Simulation summary

1. PrTiO₂S in P4/mmm, no. 123: LAK (remark: not the ground state; doubtful: it includes the strain energy of another functional's geometry) heat of formation -2.86 eV/atom
2. Cs₂KCo₃F₉ (cesium potassium cobalt fluoride) in P6₃/mmc, no. 194: PBE+U heat of formation -2.63 eV/atom
3. ilmenite CdSnO3 in R-3: SCAN (remark: doubtful: it includes the strain energy of another functional's geometry) heat of formation -1.68 eV/atom
4. TiNbSi₄ (titanium niobium silicide) in Amm2, no. 38: PBE (remark: doubtful: it includes the strain energy of another functional's geometry) heat of formation -0.50 eV/atom
5. Ba3BPO3 in P63/mmc: r²SCAN+rVV10 heat of formation -2.54 eV/atom
6. MoPd₂NiGe₂ (molybdenum palladium nickel germanide) in P4̄m2, no. 115: SCAN (remark: doubtful: it includes the strain energy of another functional's geometry) heat of formation -0.17 eV/atom
7. Mg₂SnTiO₆ (magnesium tin titanium oxide) in Pmm2, no. 25: r2SCAN heat of formation -2.48 eV/atom
8. Mg₄Hg₂SeSTe₄ in C2, no. 5: PET-OMat-S (machine-learned potential) heat of formation -0.69 eV/atom
9. Ru-Ni-Ag-Al compound RuNiAgAl₂ in I4mm, no. 107: WC (remark: doubtful: it includes the strain energy of another functional's geometry) heat of formation -0.21 eV/atom
10. Cu₂InGaO₄ (copper indium gallium oxide) in P3̄m1, no. 164: PBEsol heat of formation -1.25 eV/atom
11. Rb₄TiSe₄ (rubidium titanium selenide) in P4̄3m, no. 215: optB88-vdW (remark: doubtful: it includes the strain energy of another functional's geometry) heat of formation -1.27 eV/atom
12. pyrochlore lutetium hafnate: PBE (remark: doubtful: it includes the strain energy of another functional's geometry) heat of formation -3.39 eV/atom
13. Co-Ni-Sn compound CoNiSn₂ in P4/mmm, no. 123: PET-OMat-S (machine-learned potential) heat of formation 0.08 eV/atom
14. Ni-Mn compound NiMn in P4/mmm, no. 123: PBEsol heat of formation -0.09 eV/atom
15. Ag-Al compound AgAl₄ in I4/mmm, no. 139: PET-OMat-S (machine-learned potential) heat of formation -0.01 eV/atom
16. LaNbO4 in P2/c: AM05 heat of formation -3.28 eV/atom
17. CdZnSnO4 in Pmma: PBEsol heat of formation -1.49 eV/atom
18. Li₄TiS₃O in Cmc2₁, no. 36: SevenNet-l3i5 (machine-learned potential) heat of formation -1.55 eV/atom
19. Ta-Nb-Ru-Co compound TaNbRu₂Co₂ in Imm2, no. 44: r2SCAN heat of formation -0.05 eV/atom
20. Mo₆AlGe (molybdenum aluminum germanide) in Pm3̄, no. 200: SCAN (remark: doubtful: it includes the strain energy of another functional's geometry) heat of formation -0.23 eV/atom
21. SrPbBi₄O₈ (strontium lead bismuth oxide) in Amm2, no. 38: PBE heat of formation -1.33 eV/atom
22. ReSSe in P-3m1: r²SCAN+rVV10 heat of formation -0.26 eV/atom
23. Hf₂CoRu₃Si₄ (hafnium cobalt ruthenium silicide) in C222, no. 21: MACE-MPA-0 (machine-learned potential) heat of formation -0.73 eV/atom
24. cubic barium hafnium sulfide: MACE-MPA-0 (machine-learned potential) heat of formation -1.82 eV/atom